Task: estimate the r2SCAN shifted to the HSE06 gap result for F5GaSn (C2/c, No. 15).
Answer: static refractive index n(0) 1.67, high-frequency dielectric constant ε∞ 2.80, refractive index at 589 nm 1.70, birefringence in the long-wavelength limit 0.077, refractive-index anisotropy at 589 nm 0.093 and Abbe value 29